First-principles data

When Zr4SSe6Te [P3m1] is calculated with BEEF-vdW (remark: doubtful: it includes the strain energy of another functional's geometry), the formation energy is -1.30 eV per atom.

We ran PBEsol on Ba2Mn2O5 [P4/mmm] (remark: not the ground state) and found that its formation energy is -2.23 eV per atom.

We ran HSE06 on Ag2HgSiS4 [Pmn2_1] and found that its formation energy is -0.43 eV per atom.

When C2H6Mg [P2_1/c] is calculated with r2SCAN+rVV10, the formation energy is -0.15 eV per atom.